Calculations on L12 Fe3Pt [Pm-3m] (-1.5% biaxial strain in the (111) plane) with DFT-LDA yield a near-Fermi-level density of states (DOS, window half-width ≈ 0.2 eV) of 1.433 states/eV per atom, a Fermi velocity averaged over the Fermi surface of 3.787 10⁵ m/s, a maximum local spin moment of 0.000 μB and a spin polarisation near the Fermi level of -32.84 %. As measured, unstrained Fe3Pt (ordered fcc, Pm-3m) has an ordered moment of 2.7 μB (for Fe). Calculations on Pt2Se3Te [P3m1] (+2% uniaxial strain along [1-100]) with DFT-LDA yield a near-Fermi-level density of states (DOS, window half-width ≈ 0.2 eV) of 0.323 states/eV per atom. Calculations on Nb2Ta [C2/m] (+1% uniaxial strain along [100]) with HSE06 hybrid DFT yield a near-Fermi-level density of states (DOS, window half-width ≈ 0.2 eV) of 1.201 states/eV per atom and a Fermi velocity averaged over the Fermi surface of 5.388 10⁵ m/s. With DFT (PBEsol), we obtain for VSiGe [P3212] a near-Fermi-level density of states (DOS, window half-width ≈ 0.2 eV) of 0.591 states/eV per atom. With DFT (PBEsol), we obtain for AgCu2Sn [P4mm] a near-Fermi-level density of states (DOS, window half-width ≈ 0.2 eV) of 0.280 states/eV per atom and a Fermi velocity averaged over the Fermi surface of 9.397 10⁵ m/s. With LAK, we obtain for Co2C [Pnnm] a near-Fermi-level density of states (DOS, window half-width ≈ 0.2 eV) of 0.946 states/eV per atom. With mBEEF, we obtain for HfZnBi [I4/mmm] a near-Fermi-level density of states (DOS, window half-width ≈ 0.2 eV) of 0.440 states/eV per atom. With DFT-LDA, we obtain for In3As2 [R-3m] a near-Fermi-level density of states (DOS, window half-width ≈ 0.2 eV) of 0.382 states/eV per atom. Calculations on CrB-type YGe [Cmcm] with MS0 yield a near-Fermi-level density of states (DOS, window half-width ≈ 0.2 eV) of 0.468 states/eV per atom and a Fermi velocity averaged over the Fermi surface of 4.890 10⁵ m/s. Calculations on Sc3Zn2Ga [P-3m1] (+1.6% biaxial strain in the (0001) plane) with HSE06 hybrid DFT yield a near-Fermi-level density of states (DOS, window half-width ≈ 0.2 eV) of 0.512 states/eV per atom, an energy relative to the unstrained structure of 6.275 meV/atom and a ⟨σ∥⟩ (tension positive) of 3.104 GPa. Calculations on MgCo2P2 [I4/mmm] with r²SCAN+rVV10 yield a near-Fermi-level density of states (DOS, window half-width ≈ 0.2 eV) of 0.468 states/eV per atom. With LDA (VWN), we obtain for Nb4N5 [I4/m] (+1.6% biaxial strain in the (001) plane) a near-Fermi-level density of states (DOS, window half-width ≈ 0.2 eV) of 0.254 states/eV per atom.